[r2SCAN] monoclinic CuMoO3F2 in P21/m: pressure shift rate of the highest-frequency vibrational mode = 4.5 cm-1/GPa, Grüneisen parameter γi of the highest-wavenumber mode = 0.33, minimum mode Grüneisen parameter for frequencies at or above 50 cm-1 = -0.51, bulk modulus B = 73 GPa
[HSE06] rhombohedral MgRuF6 in R-3: optical dielectric constant = 2.39, refr. index = 1.54, optical anisotropy Δn = 0.012, normal-incidence reflectance below the band gap = 0.046, electronic polarizability αe = 7.56 Å³ per formula unit